Simulation summary

Q: What does DFT (r2SCAN) give for an As vacancy near the interface of Al2O3 on Ga-terminated GaAs(001) (4.7 Å into the GaAs from interface 1, the upper cation-terminated (001) face of GaAs against Al2O3, at a site bonded to 4 Ga) (remark: one site in one model; one charge is only metastable; a nearby site is lower; a lower state of another sort isn't counted; the same calculation in HSE06 missed its lab check)?
A: The transition level above valence band of GaAs (+3/+2) is -0.18 eV and the transition level above valence band of GaAs (+3/+1) is -0.32 eV.

Q: What does hybrid DFT (HSE06) give for a near-interface Ga vacancy, HfO₂ on (110) GaAs (7.1 Å deep in GaAs at the lower interface 2, GaAs(110)/HfO₂, 4 As neighbours) (remark: one site in one model; the defect moves or rebonds away from this site; this method missed its lab check)?
A: The transition level above valence band of GaAs (+3/+1) is 0.04 eV, the transition level below conduction band of GaAs (+3/+1) is 1.21 eV, the transition level above valence band of amorphous HfO2 (+3/+1) is 3.23 eV, the transition level below conduction band of amorphous HfO2 (+3/+1) is 2.32 eV, the transition level above valence band of GaAs (+1/-2) is 0.42 eV and the transition level below conduction band of GaAs (+1/-2) is 0.83 eV.